DFT-r2SCAN run on Al₃Ni₂ [P3̄m1], D5₁₃ lattice, pulled along [21̄1̄0], other five stress components held at zero finished: lateral strain ε_lat normal to the plane containing the load axis and [011̄0] at 1% longitudinal tensile strain = -0.1 %, lateral strain ε_lat normal to the plane containing the load axis and [011̄0] at 2.5% longitudinal tensile strain = -0.3 %, lateral strain ε_lat normal to the plane containing the load axis and [011̄0] at 5% longitudinal tensile strain = -0.7 %, lateral strain ε_lat normal to the plane containing the load axis and [011̄0] at 7.5% longitudinal tensile strain = -1.0 %, lateral strain ε_lat normal to the plane containing the load axis and [011̄0] at 10% longitudinal tensile strain = -1.3 %, lateral strain ε_lat normal to the plane containing the load axis and [011̄0] at 12.5% longitudinal tensile strain = -1.4 %
HSE06 on r²SCAN+rVV10 geometries run on layered hexagonal AlN co-doped with 8.33 cat% Mg and 8.33 cat% Ti, held flat, ε_xx = ε_yy = +1% referred to the wurtzite phase's (0001) plane, one SQS realization, Al₄₀Mg₄Ti₄N₄₈ (remark: this method missed its lab check) finished: calculated E_g (counting any defect levels) = 2.22 eV